First-principles data

Task: estimate the r2SCAN molecular dynamics result for one impact of a neutral 25 eV Ar atom on β-Si₃N₄(0001) (6.0 NH₂, 6.0 NH per nm²) after NH₂ → F exchange at 4.0 per nm² (incident along the normal, on a line that passes 1.43 Å from F 0.2 Å below the top and 1.64 Å from H 0.8 Å below the top, slab at 0 K) (remark: not checked against measurements; one trajectory, not a mean).
Answer: KE of reflected Ar 2.69 eV, scattered Ar energy normalized to its incident energy 10.8 %, angle of reflection θr of Ar relative to the normal 20 degrees and angle between the incoming and outgoing velocity vectors of the reflected argon 160 degrees